When gaseous YCl3(PMe3)⁻ (doublet, anion of: trichloro(trimethylphosphine)yttrium) is calculated with ωB97X-D3(BJ), the maximum bond angle θ(Cl-Y-P) is 165 °.